Simulation summary

formula & case & theory & remark & result \\
\hline
amorphous Ga-Zn oxide (Ga:Zn = 1:1) & O atom (neighbours Ga at 1.84 Å (which has 4 O), Zn at 1.97 Å (4 O), Zn at 2.02 Å (3 O), Zn at 2.18 Å (4 O); 2.63 Å from the defect) at an O vacancy holding one H (charge 0; as H on metal; the missing O was bonded to 1 Ga and 3 Zn; nearest metals Zn at 1.7 Å, Zn at 2.0 Å, Ga at 2.2 Å, Zn at 2.7 Å and Zn at 3.0 Å) & HSE06 on r2SCAN geometries & a learned potential made the glass; it may ionize in a larger cell; this form is never the stable one in HSE06 & N$_s$↑ − N$_s$↓ in the atom's PAW sphere 0.011 electrons; p spin population ρ$_p$ inside the atom's PAW sphere 0.038 electrons \\
amorphous phase of InGaZnO$_4$ (3 K/ps quench) & Zn atom (neighbours O at 2.05, 2.07, 2.15, 2.20 and 2.46 Å; nearest metal Ga at 2.77 Å; 3.36 Å from the defect) at an O vacancy holding one H (charge 0; as H on metal; the missing O was bonded to 2 In and 1 Ga; nearest metals Ga at 1.7 Å, In at 2.0 Å, In at 2.4 Å, Ga at 3.3 Å and Zn at 3.4 Å) & LAK on r2SCAN geometries & a learned potential made the glass; it may ionize in a larger cell; this form is never the stable one in HSE06 & N$_s$↑ − N$_s$↓ in the atom's PAW sphere 0.034 electrons; p spin population ρ$_p$ inside the atom's PAW sphere 0.029 electrons; local d spin magnetization in the PAW sphere 0.016 electrons \\
amorphous In-Ga mixed oxide with a molar In-to-Ga ratio of 1:1 & In atom (neighbours O at 2.06, 2.08, 2.09, 2.13 and 2.18 Å; nearest metal Ga at 3.00 Å; 5.25 Å from the defect) at an O vacancy holding one H (charge 0; as H on metal; the missing O was bonded to 1 In and 2 Ga; nearest metals Ga at 1.8 Å, In at 2.1 Å, Ga at 2.8 Å, In at 3.5 Å and Ga at 3.7 Å) & LAK on r2SCAN geometries & a learned potential made the glass; it may ionize in a larger cell; this form is never the stable one in HSE06 & N$_s$↑ − N$_s$↓ in the atom's PAW sphere 0.003 electrons; p spin population ρ$_p$ inside the atom's PAW sphere 0.001 electrons; local d spin magnetization in the PAW sphere 0.001 electrons \\
amorphous In-Ga-Zn oxide (In:Ga:Zn = 2:3:1) & O atom (neighbours Ga at 1.81 Å (which has 3 O), Ga at 1.88 Å (4 O), Ga at 2.07 Å (4 O); 1.85 Å from the defect) at an O vacancy holding one H (charge 0; as H on metal; the missing O was bonded to 1 In and 2 Ga; nearest metals Ga at 1.7 Å, In at 2.2 Å, Ga at 2.4 Å, Ga at 3.4 Å and Ga at 3.8 Å) & r2SCAN meta-GGA & a learned potential made the glass; this form is never the stable one in HSE06 & N$_s$↑ − N$_s$↓ in the atom's PAW sphere 0.006 electrons; p spin population ρ$_p$ inside the atom's PAW sphere 0.063 electrons \\
amorphous Ga-Zn mixed oxide with a molar Ga-to-Zn ratio of 5:1 & O atom (neighbours Ga at 1.86 Å (which has 4 O), Ga at 1.90 Å (3 O), Ga at 1.92 Å (5 O); 3.07 Å from the defect) at an O vacancy holding one H (charge 0; as H on metal; the missing O was bonded to 3 Ga and 1 Zn; nearest metals Ga at 1.6 Å, Ga at 1.9 Å, Ga at 2.0 Å, Zn at 2.6 Å and Ga at 3.5 Å) & HSE06 on r2SCAN geometries & a learned potential made the glass; this form is never the stable one in HSE06 & N$_s$↑ − N$_s$↓ in the atom's PAW sphere 0.007 electrons; p spin population ρ$_p$ inside the atom's PAW sphere 0.069 electrons \\
amorphous phase of In-Ga-Zn-O with 1:3:6 cation stoichiometry & O atom (neighbours Ga at 1.85 Å (which has 3 O), Zn at 1.96 Å (4 O), In at 2.14 Å (5 O); 3.1 Å from the defect) at an O vacancy holding one H (charge 0; as H on metal; the missing O was bonded to 1 Ga and 3 Zn; nearest metals Zn at 1.6 Å, Ga at 1.8 Å, Zn at 2.2 Å, Zn at 2.7 Å and Zn at 3.5 Å) & r2SCAN meta-GGA & a learned potential made the glass; this form is never the stable one in HSE06 & N$_s$↑ − N$_s$↓ in the atom's PAW sphere 0.008 electrons; p spin population ρ$_p$ inside the atom's PAW sphere 0.071 electrons \\
amorphous phase of In-Ga-Zn-O with 4:2:3 cation stoichiometry & In atom (neighbours O at 2.02, 2.15, 2.15, 2.23 and 2.37 Å; nearest metal Zn at 2.96 Å; 2.27 Å from the defect) at an O vacancy with one H 3.5 Å away (charge 0; as H on metal; the missing O was bonded to 1 In, 1 Ga and 2 Zn; the metals nearest to the vacant site are In at 1.7 Å, In at 2.2 Å, In at 2.3 Å, Zn at 2.9 Å and Ga at 3.4 Å) & r2SCAN meta-GGA & a learned potential made the glass; this form is never the stable one in HSE06 & N$_s$↑ − N$_s$↓ in the atom's PAW sphere 0.019 electrons; p spin population ρ$_p$ inside the atom's PAW sphere 0.028 electrons; local d spin magnetization in the PAW sphere 0.010 electrons \\
amorphous Ga-Zn mixed oxide with a molar Ga-to-Zn ratio of 1:5 & Zn atom (neighbours O at 1.95 and 2.00 Å; H at 1.64 Å; nearest metal Ga at 3.08 Å; 1.64 Å from the defect) at an O vacancy holding one H (charge 0; as H on metal; the missing O was bonded to 4 Zn; nearest metals Zn at 1.9 Å, Zn at 2.0 Å, Zn at 2.1 Å, Zn at 2.4 Å and Zn at 3.6 Å) & r2SCAN meta-GGA & a learned potential made the glass; this form is never the stable one in HSE06 & N$_s$↑ − N$_s$↓ in the atom's PAW sphere -0.003 electrons; p spin population ρ$_p$ inside the atom's PAW sphere 0.006 electrons; local d spin magnetization in the PAW sphere 0.007 electrons \\
amorphous Ga-Zn mixed oxide with a molar Ga-to-Zn ratio of 2:1 & Ga atom (neighbours O at 1.84, 1.90 and 1.91 Å; H at 1.62 Å; nearest metal Ga at 2.86 Å; 1.62 Å from the defect) at an O vacancy holding one H (charge 0; as H on metal; the missing O was bonded to 2 Ga and 1 Zn; nearest metals Ga at 1.7 Å, Ga at 1.9 Å, Zn at 2.0 Å, Zn at 3.1 Å and Ga at 3.3 Å) & r2SCAN meta-GGA & a learned potential made the glass; it may ionize in a larger cell; this form is never the stable one in HSE06 & N$_s$↑ − N$_s$↓ in the atom's PAW sphere -0.005 electrons; p spin population ρ$_p$ inside the atom's PAW sphere 0.002 electrons; local d spin magnetization in the PAW sphere 0.011 electrons \\
amorphous phase of In-Ga-Zn-O with 5:1:6 cation stoichiometry & In atom (neighbours O at 2.09, 2.19, 2.26 and 2.30 Å; nearest metal Zn at 2.90 Å; 1.79 Å from the defect) with the most spin in its sphere at an O vacancy with one H 2.4 Å away (charge 0; as H on metal; the missing O was bonded to 2 In and 2 Zn; the metals nearest to the vacant site are In at 1.8 Å, In at 2.0 Å, In at 2.5 Å, Zn at 2.5 Å and Zn at 2.8 Å) & LAK on r2SCAN geometries & a learned potential made the glass; it may ionize in a larger cell; this form is never the stable one in HSE06 & N$_s$↑ − N$_s$↓ in the atom's PAW sphere 0.089 electrons; p spin population ρ$_p$ inside the atom's PAW sphere 0.064 electrons; local d spin magnetization in the PAW sphere 0.008 electrons \\
amorphous In-Ga oxide (In:Ga = 1:2) & In atom (neighbours O at 2.04, 2.05, 2.08 and 2.13 Å; nearest metal Ga at 3.12 Å; 5.6 Å from the defect) at an O vacancy (charge +1; the missing O was bonded to 1 In and 2 Ga; nearest metals Ga at 2.0 Å, In at 2.0 Å, Ga at 2.5 Å, Ga at 3.0 Å and Ga at 3.4 Å) & HSE06 on r2SCAN geometries & a learned potential made the glass; this form is never the stable one in HSE06 & N$_s$↑ − N$_s$↓ in the atom's PAW sphere 0.003 electrons; p spin population ρ$_p$ inside the atom's PAW sphere 0.001 electrons; local d spin magnetization in the PAW sphere 0.001 electrons \\
amorphous In-Zn oxide (In:Zn = 5:1) & In atom (neighbours O at 2.10, 2.12, 2.15, 2.18 and 2.23 Å; nearest metal In at 3.04 Å; 2.2 Å from the defect) at an O vacancy with one H 3.6 Å away (charge 0; as H on metal; the missing O was bonded to 4 In; the metals nearest to the vacant site are In at 2.0 Å, In at 2.2 Å, In at 2.4 Å, In at 2.5 Å and In at 3.5 Å) & HSE06 on r2SCAN geometries & a learned potential made the glass; it may ionize in a larger cell; this form is never the stable one in HSE06 & N$_s$↑ − N$_s$↓ in the atom's PAW sphere 0.032 electrons; p spin population ρ$_p$ inside the atom's PAW sphere 0.028 electrons; local d spin magnetization in the PAW sphere 0.010 electrons \\
amorphous phase of In-Ga-Zn-O with 1:4:1 cation stoichiometry & Ga atom (neighbours O at 1.84, 1.86, 1.88 and 1.89 Å; nearest metal Ga at 3.14 Å; 4.95 Å from the defect) at an O vacancy with one H 3.0 Å away (charge 0; as a hydroxyl; the missing O was bonded to 1 In and 2 Ga; the metals nearest to the vacant site are Ga at 1.4 Å, In at 1.7 Å, Ga at 1.7 Å, Ga at 3.3 Å and Ga at 3.4 Å) & LAK on r2SCAN geometries & a learned potential made the glass; it may ionize in a larger cell & N$_s$↑ − N$_s$↓ in the atom's PAW sphere 0.011 electrons; p spin population ρ$_p$ inside the atom's PAW sphere 0.006 electrons; local d spin magnetization in the PAW sphere 0.001 electrons \\
amorphous In-Ga mixed oxide with a molar In-to-Ga ratio of 1:5 & O atom (neighbours Ga at 1.80 Å (which has 4 O), Ga at 1.98 Å (5 O), In at 2.19 Å (4 O); 2.37 Å from the defect) at an O vacancy with one H 2.8 Å away (charge 0; as H on metal; the missing O was bonded to 1 In and 2 Ga; the metals nearest to the vacant site are Ga at 2.1 Å, In at 2.2 Å, Ga at 2.6 Å, In at 2.8 Å and Ga at 3.2 Å) & r2SCAN meta-GGA & a learned potential made the glass; this form is never the stable one in HSE06 & N$_s$↑ − N$_s$↓ in the atom's PAW sphere 0.004 electrons; p spin population ρ$_p$ inside the atom's PAW sphere 0.060 electrons \\
amorphous Ga-Zn mixed oxide with a molar Ga-to-Zn ratio of 1:2 & O atom (neighbours Ga at 1.93 Å (which has 4 O), Ga at 1.93 Å (4 O), Zn at 2.08 Å (3 O), Zn at 2.23 Å (4 O); 4.88 Å from the defect) at an O vacancy holding one H (charge 0; as H on metal; the missing O was bonded to 1 Ga and 3 Zn; nearest metals Ga at 1.7 Å, Zn at 2.0 Å, Zn at 2.8 Å, Zn at 3.1 Å and Ga at 3.5 Å) & HSE06 on r2SCAN geometries & a learned potential made the glass; the structure isn't a minimum in HSE06; it may ionize in a larger cell; this form is never the stable one in HSE06 & N$_s$↑ − N$_s$↓ in the atom's PAW sphere 0.012 electrons; p spin population ρ$_p$ inside the atom's PAW sphere 0.033 electrons \\
glassy Ga$_2$O$_3$ & Ga atom (neighbours O at 1.85, 1.89 and 1.98 Å; nearest metal Ga at 3.14 Å; 2.42 Å from the defect) with the most spin in its sphere at an O vacancy with one H 3.4 Å away (charge 0; as H on metal; the missing O was bonded to 3 Ga; the metals nearest to the vacant site are Ga at 2.2 Å, Ga at 2.4 Å, Ga at 2.6 Å, Ga at 3.1 Å and Ga at 3.3 Å) & HSE06 on r2SCAN geometries & a learned potential made the glass; this form is never the stable one in HSE06 & N$_s$↑ − N$_s$↓ in the atom's PAW sphere 0.237 electrons; p spin population ρ$_p$ inside the atom's PAW sphere 0.142 electrons; local d spin magnetization in the PAW sphere 0.001 electrons \\